Y3Ru2In (P4/mmm, tetragonal), point defect Zn_In, 1 out of 4; PET-MAD-S 1.6 (machine-learned potential); energy of substitution: 0.5 eV
In3Te4 (R-3m, rhombohedral), point defect Pb_In (site 1 of 2), 1 out of 12; r²SCAN+D3(BJ); energy of substitution: 0.2 eV
NiAl3 (Pnma, orthorhombic), point defect Pd_Ni, 1 out of 8; PET-OMat-S (machine-learned potential); energy of substitution: -0.3 eV
Nb5Te4 (I4/m, tetragonal), point defect Mn_Nb (7-fold site), 1 out of 15; r2SCAN meta-GGA; energy of substitution: -0.3 eV
ordered ZnS0.75Se0.25 (P63mc, hexagonal), point defect As_Se, 1 out of 6; r2SCAN meta-GGA; energy of substitution: 2.1 eV
Cu2BiInSe4 (I-42m, tetragonal), point defect Sb_Bi, 1 out of 4; mBEEF (remark: doubtful: it includes the strain energy of another functional's geometry); energy of substitution: 0.5 eV
Ba6O5F (C2/m, monoclinic), point defect Se_O (site 2 of 3), 1 out of 15; HSE06 hybrid DFT; energy of substitution: 2.1 eV
zinc-blende InSb (F-43m, cubic), point defect Bi_Sb, 1 out of 16; DFT (PBEsol); energy of substitution: 0.3 eV
TaMoS3Te (P2/m, monoclinic), point defect W_Mo, 1 out of 4; vdW-DF (remark: doubtful: it includes the strain energy of another functional's geometry); energy of substitution: 0.4 eV
Au2CuSn (R3m, rhombohedral), point defect Li_Au (10-fold site), 1 out of 16; HSE06 hybrid DFT; energy of substitution: -0.6 eV
Ti2W2N3 (I4/mmm, tetragonal), point defect C_N (next to 4 Ti and 2 W), 1 out of 15; optPBE-vdW (remark: doubtful: it includes the strain energy of another functional's geometry); energy of substitution: 1.2 eV
Pt2PdAl (P4/mbm, tetragonal), point defect Co_Pt, 1 out of 16; BEEF-vdW (remark: doubtful: it includes the strain energy of another functional's geometry); energy of substitution: 0.7 eV
Cu4In3Sn (Pmm2, orthorhombic), point defect Ga_In (site 2 of 3), 1 out of 12; r2SCAN meta-GGA; energy of substitution: 0.1 eV
ordered HgSn0.5Si0.5As2 (I-4, tetragonal), point defect Li_Hg (site 2 of 2), 1 out of 8; r2SCAN meta-GGA; energy of substitution: -0.8 eV
In6P5As (Pmm2, orthorhombic), point defect Al_In (site 4 of 4), 1 out of 12; PET-OMat-S (machine-learned potential); energy of substitution: -0.6 eV
Ga3Bi (P63/mmc), Pb substituting for Bi, 1 in 6; rMS-RPBEl (remark: doubtful: it includes the strain energy of another functional's geometry); energy of substitution: -0.1 eV
HfV2MoO10 (Pmn21, orthorhombic), point defect Ti_V (site 2 of 2), 1 out of 4; r2SCAN meta-GGA; energy of substitution: 1.0 eV
geikielite (MgTiO3), point defect Co_Ti, 1 out of 8; HSE06 hybrid DFT; energy of substitution: 8.0 eV
ScInGa2O6 (Cm), N substituting for O (next to 3 Ga), 1 in 18; r2SCAN meta-GGA; energy of substitution: 4.4 eV
MgNiP (P63/mmc, hexagonal), point defect B_P, 1 out of 8; AM05 (remark: doubtful); energy of substitution: 2.0 eV
Mg2SiO4 (Cmc21), Ru substituting for Si, 1 in 6; WC (remark: doubtful: it includes the strain energy of another functional's geometry); energy of substitution: 5.4 eV
RbCuC2 (P42/mmc, tetragonal), point defect Sr_Rb, 1 out of 8; HSE06 hybrid DFT (remark: doubtful: it includes the strain energy of another functional's geometry); energy of substitution: -0.1 eV
Ba3SrTa2O9 (P-3m1), H substituting for O (6-fold site), 1 in 27; HSE06 hybrid DFT (remark: doubtful: it includes the strain energy of another functional's geometry); energy of substitution: 5.8 eV
SrMg2InGe (I4mm), Pb substituting for Mg, 1 in 10; DFT (PBEsol); energy of substitution: 0.8 eV